DFT results

| Crystal | Symmetry | System | Theory | Remark | Result | measured |
|---|---|---|---|---|---|---|
| In₂PAs | #115 | - | DFT-LDA | - | lowest optical phonon at the zone centre (negative if imaginary) 55.99 cm⁻¹ | - |
| AlInO₃ | #161 | ε_[112̄0] = -1.5%, uniaxial | HSE06@PBE | - | theoretical smallest direct gap 4.301 eV | - |
| Se (selenium) | #152 | -2.4% biaxial strain parallel to (0001) | HSE06@PBE | - | theoretical band gap 0.7 eV | unstrained Se (hexagonal, P3121): band gap 1.74 eV (300 K, direct) |
| SnWO5 | C2 | - | GGA-PBEsol | - | theoretical smallest direct gap 2.515 eV | - |
| MnCoB₂ | #31 | ε_[100] = -0.8%, uniaxial | GGA-PBE | - | lattice constant a 2.997 Å; lattice constant b 5.329 Å; lattice constant c 4.018 Å; density 7.013 g/cm³; mean distance to the nearest neighbour 1.965 Å; shortest distance from Mn to its first shell of neighbours 2.137 Å | - |
| α′-Ag3In | Pm-3m | at 10 GPa | GGA-PBEsol | - | lowest optical phonon at the zone centre (negative if imaginary) 120.1 cm⁻¹ | - |
| SnSSe | #164 | - | rev-vdW-DF2 | doubtful | lattice constant c 11.98 Å | c = 6.047 Å (CdI2 type (C6)) |
| GeSe (germanium monoselenide) | - | sheet | MACE-MPA-0 (machine-learned potential) | doubtful: it relaxed to a cell whose proportions differ from the given one's by over 8% | lowest optical phonon at the zone centre (negative if imaginary) 68.31 cm⁻¹ | - |